First-principles data

formula  symmetry  case  functional  remark  result
beta-gallium oxide  C2/m  chlorine-carbon pair (Cl$_\text{O}$–C$_\text{O}$), charge 0, spin 1/2, on the O site with 3 Ga at a mean 1.91 Å and the O site with 4 Ga at a mean 2.01 Å, about Cs symmetry, nucleus: Ga with 3 O at 1.84 to 1.88 Å and 1 C at 1.91 Å, 1.91 Å from the atom with the most spin  HSE06  this charge is never the stable one; the isotropic part lacks core polarization  A$_{iso}$(⁶⁹Ga) -128 MHz; ⁶⁹Ga anisotropic hyperfine parameter b (A∥ = a + 2b) 6.54 MHz
bcc-W Σ11[1-10](113) STGB with Cl impurities  -  interstitial, 1.0 solute atoms/nm²  LAK + Landauer transport  the same calculation in r2SCAN missed its lab check on pure metals' clean boundaries; may not be converged  increase in resistance-area product over the clean boundary 0.24 fΩ m²; specific resistance (resistance × area) 1.72 fΩ m²; 1 − T̄ (T̄ = mean electron transmission probability) 56.3 %; area-normalised Landauer conductance, G/A 0.3284 ×10¹⁵ S/m²
C dangling bond (backed by three Si, a C adatom over a second-layer C) with added F near the interface of nitrided SiO2 on the polar faces of 4H-SiC  -  0.4 Å from interface 1 on the nitrided amorphous SiO$_{2}$ side, Si face (0001) of 4H-SiC  HISS  one site in one model; a metastable level in HSE06; a lower structure may be missing; the same calculation in HSE06 missed its lab check  defect level (+2/+1) above E$_{V}$ of 4H-SiC 1.38 eV
Ti(CH3)Cl3·(CH3)2NNH2 adduct preceding gas-phase protolysis to Ti(CH3N(CH3)NH)Cl3 and CH4  -  singlet state  ωB97X-D3(BJ)  -  ΔS(298 K, 1 bar) relative to separated reactants -187.8 J/(mol K); Hirshfeld fragment charge (first reactant) -0.22 e
amorphous Ga-Zn oxide (Ga:Zn = 2:1)  -  Ga atom (bonded to 4 O; 3.50 Å from the defect) at interstitial H (charge -1; as a hydroxyl; nearest metals Ga at 2.5 Å, Zn at 2.5 Å, Zn at 2.5 Å, Ga at 3.0 Å and Ga at 3.0 Å)  LAK on r2SCAN geometries  such values missed their lab check; a learned potential made the glass; metals trap two of the electrons; includes a lasting rearrangement of the glass  ⁷¹Ga quadrupole coupling constant (C_Q) -12.3 MHz
HF attack on a SiF$_{3}$-OSi(OH)$_{3}$ cluster representing SiO$_{2}$ with Si–O bond rupture in aqueous medium  -  plus 6 explicit H2O, etchant conc. 1 M, proceeding associatively  ωB97M-V/SMD//B3LYP-D4  this method missed its lab check  electronic energy of the reactant complex relative to the isolated reactants -62.8 kJ mol⁻¹; electronic energy of TS1 (Si–F bond formation and H transfer) relative to the separated reactants -57.2 kJ mol⁻¹; ΔE$_{elec}$ of the first intermediate (adduct) vs. separated reactants -105.2 kJ mol⁻¹; ΔE$_{el}$(TS2, Si–O formation) vs. separated reactants -85.7 kJ mol⁻¹; electronic energy of the second intermediate (adduct) relative to the isolated reactants -104.1 kJ mol⁻¹; electronic energy of TS3 (H transfer) relative to the separated reactants -90.7 kJ mol⁻¹
RuCp2 adsorbed on bare NiSi(010), in the setting Pnma, whose b is the shortest axis  -  molecularly adsorbed at 0.89 per nm²  rev-vdW-DF2  may include a relaxation of the slab itself; partly dissociated, with a bond stretched by over 18%; the thin slab distorts; the surface is metastable, as it has a lower form  shortest bond from adsorbate Ru to surface Si 2.35 Å
HfO2  Pca21  Ta on Hf's site, charge 0, spin 1/2, about C1 symmetry, nucleus: Hf with 7 O at 2.04 to 2.25 Å, 3.52 Å from the atom with the most spin  r2SCAN on HSE06 geometries  the electron may be partly the host's own  spin-up minus spin-down electron count in the atom's Voronoi cell 0.003 electrons
the gas-phase ligand exchange MoO2Cl2 + Ga(CH3)3 → MoO2(CH3)Cl + Ga(CH3)2Cl  -  -  r2SCAN-D4//ωB97X-D3(BJ)  not checked against measurements  activation enthalpy at 298 K relative to the separated reactants on the singlet surface -11.0 kJ mol⁻¹
*CH$_{3}$CH$_{2}$I → *CH$_{2}$CH$_{2}$I + *H on CH$_{2}$CHCH$_{2}$*-precovered Rh(111), 3.0 CH$_{2}$CHCH$_{2}$* nm⁻²  -  lateral cell area: 1.01 nm²  harmonic transition-state theory on r2SCAN+rVV10//rev-vdW-DF2  the same calculation in rev-vdW-DF2 missed its lab check on clean surfaces' barriers; the slab's lower magnetic state isn't used  200 °C forward rate constant, log10(k/s⁻¹) 3.0; 300 °C forward rate constant, log10(k/s⁻¹) 4.5; 400 °C forward rate constant, log10(k/s⁻¹) 5.5
HfO$_{2}$/SiO$_{2}$ on (001) Si$_{0.75}$Ge$_{0.25}$ coherently strained to silicon  -  Si dangling bond (backed by two Ge and one O) with added S (charge 0; spin moment 1 μB; 0.8 Å into the amorphous SiO2 from the Si0.75Ge0.25/SiO2 interface at the channel's lower face; nearest its centre are Si at 1.0 Å, S at 1.0 Å and O at 2.3 Å) in a stack  PBEsol on HSE06 geometries  atoms' shifts narrowly missed their lab check; one small model of the interface; the alloy is an ordered stand-in  initial-state shift in the 2p binding energy of one silicon atom caused by the defect centered 1.0 Å away -0.11 eV; initial-state shift in the 1s binding energy of one oxygen atom caused by the defect centered 2.3 Å away -0.27 eV; initial-state shift in the 2p binding energy of one germanium atom caused by the defect centered 3.0 Å away -0.07 eV; initial-state shift in the 2p binding energy of one germanium atom caused by the defect centered 3.1 Å away -0.05 eV; initial-state shift in the 1s binding energy of one oxygen atom caused by the defect centered 3.5 Å away -0.21 eV; initial-state shift in the 1s binding energy of one oxygen atom caused by the defect centered 3.7 Å away -0.28 eV
sapphire (alumina)  -  gallium-chlorine pair (Ga$_\text{Al}$–Cl$_\text{O}$), charge 0, spin 1/2, about C1 symmetry, nucleus: O with 3 Al at 1.81 to 1.90 Å and 1 Ga at 2.03 Å, 2.03 Å from the atom with the most spin  r2SCAN on HSE06 geometries  this charge is never the stable one; in a test radical the isotropic part was over 25% off the all-electron value  ¹⁷O hyperfine coupling (A$_{xx}$ + A$_{yy}$ + A$_{zz}$)/3 -153 MHz; uniaxial hyperfine constant b of the oxygen-17 nucleus (A∥ = a + 2b) -18.4 MHz
an O vacancy with added N near the interface of amorphous Al2O3 on amorphous InGa3Zn2O8  -  0.4 Å into the amorphous Al2O3 from interface 2  HSE06  one site in one model; shallow levels aren't counted; the defect moves or rebonds away from this site; includes a wider rearrangement of the stack; a more oxidized form may be more stable  stable charge state q at E$_{F}$ = E$_{V}$ (amorphous InGa$_{3}$Zn$_{2}$O$_{8}$) 5 e
wurtzite gallium nitride  P6$_{3}$mc  fluorine-boron pair (F$_\text{i}$–B$_\text{Ga}$), charge 0, spin 1/2, about Cs symmetry, nucleus: Ga with 4 N at 1.90 to 1.96 Å, 4.41 Å from the atom with the most spin, mean of 2 alike  PBEsol on HSE06 geometries  -  C$_{Q}$(⁶⁹Ga) 6.65 MHz; spin-up minus spin-down electron count in the atom's Voronoi cell 0.007 electrons
ferroelectric lithium tantalate  R3c  cobalt in an interstitial position (Co$_\text{i}$)  r2SCAN  this charge state isn't settled  nearest-neighbour Co–O distance, charge state +6 1.84 Å; nearest-neighbour Co–O distance, charge state +5 1.85 Å
In-Ga-Zn oxide (amorphous, 3:2:1 metal atomic ratio)  -  O atom (neighbours Ga at 1.93 Å (which has 4 O), In at 2.04 Å (4 O), In at 2.22 Å (5 O), Zn at 2.23 Å (5 O); 2.28 Å from the defect) at an O vacancy holding one H (charge -1; as H on metal; the missing O was bonded to 1 In, 2 Ga and 1 Zn; nearest metals Ga at 1.8 Å, Ga at 2.2 Å, In at 2.5 Å, Ga at 3.0 Å and Zn at 3.2 Å)  HSE06 ΔSCF on r2SCAN geometries  not checked against measurements; a learned potential made the glass; it may ionize in a larger cell; metals trap two of the electrons, and in HSE06 such forms are almost never as stable as charge +1; includes a lasting rearrangement of the glass; without the cell's charged background, about 0.2 eV higher per unit of positive charge  ΔBE(O 1s) relative to the O mean in the defect-free film -0.50 eV
RuAl(110)/Pca2_1-Hf$_{0.5}$Zr$_{0.5}$O$_{2}$(001)/RuAl(110) heterostructure under short-circuit boundary conditions  -  8 ML (cation planes), ordered, CsCl-type RuAl strained in-plane to the film, sharp interfaces, single domain, cubic-fluorite reference for P, 1/2 extra F per terminal cation at the top interface, P toward the top interface  RPBE on r2SCAN+rVV10 geometries  not checked against measurements  ΔΦ$_{Bn}$ (top interface, vs. stoichiometric interface) 0.45 eV
adsorbate-free Y$_{2}$O$_{3}$(111) in the bixbyite structure  -  reacted MoF6 (split into F5Mo (on O and Y) and F (on Y)), coverage = 0.52/nm2  r2SCAN on r2SCAN+rVV10 geometries  other products may be lower  adsorption-induced vacuum level shift ΔE$_{vac}$ (relative to the surface without adsorbate) 0.50 eV
OH-terminated amorphous SiO$_{2}$ (4.1 OH nm⁻²)  -  band of the scissor of CH2 bonded to C and N (mixed with the antisymmetric deformation of CH3 bonded to C; the higher in wavenumber of 2 such; one mode per cell) at the reacting site before the step O-H* + (O)2Hf(NEtMe)2* → (O)3Hf(NEtMe)* + HNEtMe (earlier: Hf(NEtMe)4 binds at O-H and loses NEtMe as HNEtMe, then the grafted group loses NEtMe as HNEtMe to another O-H), A$_{cell}$ = 1.5 nm²  r2SCAN+rVV10  such values missed their lab check in r2SCAN+rVV10; one small patch, and a learned potential made the glass  harmonic vibrational wavenumber ν̃ 1506 1/cm
SiH$_{3}$N(CH$_{3}$)$_{2}$ adsorbed on the silicon-terminated (112) face of tetragonal MoSi$_{2}$ already covered with 6.5 bromine atoms per square nanometer  -  lateral cell area: 1.24 nm²  rev-vdW-DF2  the surface itself rearranges; the layer rearranges into a higher form than its reference, and a lower one may exist; the layer has a lower arrangement that the search missed  shortest N–Si bond length between adsorbate and surface 2.00 Å; longest C–N bond in the adsorbed species 1.50 Å; N–Si bond distance in the adsorbate 1.85 Å; longest Si–H bond in the adsorbed species 1.49 Å
a-InZnO (In:Zn = 2:1)  -  In atom (bonded to 5 O; 2.96 Å from the defect) at an O vacancy (charge 0; the missing O was bonded to 3 In and 1 Zn; nearest metals In at 2.0 Å, In at 2.1 Å, In at 2.5 Å, Zn at 2.8 Å and In at 3.0 Å)  LAK on r2SCAN geometries  such values missed their lab check, which had only other elements; a learned potential made the glass; it may ionize in a larger cell  nuclear quadrupole interaction constant C_Q(¹¹⁵In) -210 MHz
(CH3)2NNH2 adsorbed on Ru(0001) precovered with 1.3 dmpd per nm²  -  1.59 nm² cell, dmpd: 2,4-dimethylpentadienyl  rev-vdW-DF2  -  net Bader charge of the adsorbate 0.11 e; Δφ on adsorption -0.61 eV; maximum harmonic vibrational wavenumber of the adsorbate 3305 1/cm
lone W adatom on the Ga-alloyed Cu(100) surface, with Ga in 25% of top-layer sites  -  -  RPBE  the same calculation in r2SCAN+rVV10 missed its lab check on metal adatoms; the adatom is metastable, as it's lower once it enters or rearranges the surface; functionals disagree on its spin; the added element's arrangement is assumed  adatom binding energy relative to the free atom (negative = bound) -3.029 eV
tetragonal tin dioxide  P4$_{2}$/mnm  rutile type, shear system (010)[001], other stress components held at zero  r2SCAN  -  shear modulus G at small strain 99 GPa